DFT results

Crystal, System, Theory, Remark, Excess stress per face along the cell's 6.46 Å edge (positive if tensile) [N/m], Excess stress per face perpendicular to the cell's 6.46 Å edge (positive if tensile) [N/m], Magnitude of the shear excess stress per face along the cell's 6.46 Å edge [N/m]
"freestanding (0001)-oriented film of wurtzite ZnO (P63mc, 6 cation layers thick)", "2×2 cell, with 4 × (OH⁻ added on the positive face and H⁺ added on the negative face) per 36 Å² cell", r²SCAN+rVV10, "not checked against measurements; without spin, though a triplet is lower in r2SCAN+rVV10; includes the effect of the field from its faces' net charge", 4.26, 4.31, 0.09